Simulation summary

YInN2 (space group Pna21) by an independent-particle absorption spectrum (r2SCAN, shifted to HSE06's gap) => calculated energy of the absorption threshold above the fundamental gap 0.21 eV, double refraction for 589 nm light 0.039, index of refraction n for 589 nm light 2.53
YSb3Te6 (space group P21/m) by an independent-particle absorption spectrum (r2SCAN+D4, shifted to HSE06's gap) => calculated energy of the absorption threshold above the fundamental gap 0.22 eV, double refraction for 589 nm light 0.567, index of refraction n for 589 nm light 4.94
CuAlSeS (space group I212121) by an independent-particle absorption spectrum (r2SCAN, shifted to HSE06's gap) => calculated energy of the absorption threshold above the fundamental gap 0.17 eV, double refraction for 589 nm light 0.005, index of refraction n for 589 nm light 2.59
CuIn2PS2 (space group I-4m2) by an independent-particle absorption spectrum (r2SCAN, shifted to HSE06's gap) => calculated energy of the absorption threshold above the fundamental gap 0.02 eV, double refraction for 589 nm light 0.000, index of refraction n for 589 nm light 3.08
Mg2ZnS3 (space group Cmc21) by an independent-particle absorption spectrum (r2SCAN+rVV10, shifted to G0W0's gap) => calculated energy of the absorption threshold above the fundamental gap 0.04 eV
InAsSe (space group Pnma) by an independent-particle absorption spectrum (r2SCAN, shifted to HSE06's gap) => calculated energy of the absorption threshold above the fundamental gap 0.06 eV
ilmenite-type MnGeO3 (space group R-3) by an independent-particle absorption spectrum (r2SCAN, shifted to HSE06's gap) => calculated energy of the absorption threshold above the fundamental gap 0.56 eV, double refraction for 589 nm light 0.022, index of refraction n for 589 nm light 1.98 [experimental value: MnGeO3 (orthopyroxene (enstatite type), Pbca): refractive index 1.826 (single crystal, at 589 nm, least principal value)]
Mg2HgZnS4 (space group I-42m) by an independent-particle absorption spectrum (r2SCAN+rVV10, shifted to HSE06's gap) => calculated energy of the absorption threshold above the fundamental gap 0.03 eV, double refraction for 589 nm light 0.059, index of refraction n for 589 nm light 2.36